Calculated properties

We ran hybrid DFT (HSE06) on AgScCaTe3 (space group Cmcm) and found that its computed band gap is 1.0 eV.

When BaAg2Ga3 (space group P6/mmm) is calculated with DFT-PBEsol, the shear modulus (Hill average) is 32.24 GPa, the Young's modulus (Hill average) is 83.17 GPa, the elastic constant C11 is 97.78 GPa, the elastic constant C12 is 48.24 GPa, the elastic constant C13 is 41.69 GPa and the elastic constant C33 is 140.1 GPa.